First-principles data

A pair made of a lanthanum-for-hafnium substitution and hydrogen in an interstitial position in hafnon (HfSiO4) (charge -1, spin 1/2, about C1 symmetry, nucleus: O with 1 Si at 1.64 Å and 2 Hf at 2.12 to 2.27 Å, 2.09 Å from the atom with the most spin) was studied in HSE06 (remark: this charge is never the stable one), where its principal component of A(¹⁷O) with the smallest absolute value equals -17.7 MHz, its intermediate-magnitude principal value of the ¹⁷O hyperfine tensor equals -18.0 MHz, its ¹⁷O HFC principal value A_ii (greatest in magnitude) equals -49.5 MHz and its core-polarisation term of the isotropic ¹⁷O HFCC equals 8.27 MHz.